Simulation summary

r2SCAN gives rhombohedral La<sub>2</sub>Mg<sub>3</sub>Al (space group R-3m) a quadrupole coupling size (Mg) of 3.00 MHz, a highest NQR line (Mg) of 0.808 MHz, a field gradient Vzz (Al) of 2.09 ×10²¹ V/m², a field gradient's asymmetry (Al) of 0.00, a quadrupole coupling size (Al) of 7.42 MHz and a highest NQR line (Al) of 2.23 MHz. r2SCAN predicts that hexagonal Y<sub>3</sub>N<sub>2</sub>S (space group P6<sub>3</sub>/mmc) has a quadrupole coupling size (S) of 4.92 MHz and a highest NQR line (S) of 2.46 MHz. r2SCAN gives Sr2Sc2Ge2O (space group I4/mmm) a quadrupole coupling size (Sc) of 10.0 MHz, a highest NQR line (Sc) of 2.06 MHz, a field gradient Vzz (Ge) of -0.16 ×10²¹ V/m², a field gradient's asymmetry (Ge) of 0.00, a quadrupole coupling size (Ge) of 0.738 MHz and a highest NQR line (Ge) of 0.123 MHz. r2SCAN predicts that tetragonal Y<sub>2</sub>AgAl (space group P4/mmm) has a quadrupole coupling size (Al) of 2.63 MHz and a highest NQR line (Al) of 0.789 MHz. r²SCAN+rVV10 gives monoclinic CsAcMgTe<sub>3</sub> (space group P2<sub>1</sub>/m) a quadrupole coupling size (Mg) of 3.58 MHz, a highest NQR line (Mg) of 1.01 MHz, a field gradient Vzz (Ac) of 10.5 ×10²¹ V/m² and a field gradient's asymmetry (Ac) of 0.22. r2SCAN gives monoclinic strontium diazenide (space group C2/c) a quadrupole coupling size (N) of 0.587 MHz and a highest NQR line (N) of 0.485 MHz. r2SCAN predicts that hexagonal BaNb<sub>3</sub>S<sub>6</sub> (space group P6<sub>3</sub>/mcm) has a quadrupole coupling size (S) of 4.07 MHz and a highest NQR line (S) of 2.06 MHz. r²SCAN+U predicts that alpha-manganese sulfate has a quadrupole coupling size (S) of 1.47 MHz and a highest NQR line (S) of 0.812 MHz. r2SCAN gives tetragonal BaFeCoAs<sub>2</sub> (space group I-4m2) a quadrupole coupling size (As) of 13.0 MHz and a highest NQR line (As) of 7.34 MHz. r2SCAN predicts that CuScZrS4 (space group Imma) has a quadrupole coupling size (Sc) of 4.69 MHz, a highest NQR line (Sc) of 0.998 MHz, a field gradient Vzz (Zr) of -2.15 ×10²¹ V/m², a field gradient's asymmetry (Zr) of 0.81, a quadrupole coupling size (Zr) of 9.14 MHz and a highest NQR line (Zr) of 2.49 MHz. r2SCAN predicts that tetragonal VCuSb (space group P4/nmm) has a quadrupole coupling size (Cu) of 4.62 MHz, a highest NQR line (Cu) of 2.31 MHz, a field gradient Vzz (Sb) of -10.4 ×10²¹ V/m², a field gradient's asymmetry (Sb) of 0.00, a quadrupole coupling size (Sb) of 136 MHz and a highest NQR line (Sb) of 40.9 MHz. r2SCAN gives orthorhombic CaPd<sub>5</sub>Sb<sub>2</sub> (space group Immm) a quadrupole coupling size (Sb) of 187 MHz and a highest NQR line (Sb) of 53.9 MHz. r2SCAN predicts that tetragonal Ta<sub>5</sub>Cu<sub>4</sub>Ge<sub>4</sub> (space group I4/m) has a quadrupole coupling size (Ge) of 12.1 MHz and a highest NQR line (Ge) of 2.01 MHz. r²SCAN+rVV10 gives monoclinic C<sub>6</sub>H<sub>9</sub>BrINO (space group P2<sub>1</sub>/c) a quadrupole coupling size (N) of 1.36 MHz, a highest NQR line (N) of 1.27 MHz, a field gradient Vzz (I) of 113 ×10²¹ V/m², a field gradient's asymmetry (I) of 0.05, a quadrupole coupling size (I) of 1887 MHz and a highest NQR line (I) of 566 MHz. r2SCAN predicts that monoclinic Ba<sub>3</sub>Cu<sub>2</sub>Ga<sub>2</sub> (space group C2/m) has a quadrupole coupling size (Ga) of 18.5 MHz and a highest NQR line (Ga) of 9.35 MHz. r2SCAN predicts that tetragonal LaPt<sub>2</sub>CuAl (space group I-4m2) has a quadrupole coupling size (Cu) of 2.21 MHz, a highest NQR line (Cu) of 1.10 MHz, a field gradient Vzz (Al) of -0.84 ×10²¹ V/m², a field gradient's asymmetry (Al) of 0.00, a quadrupole coupling size (Al) of 2.97 MHz and a highest NQR line (Al) of 0.890 MHz.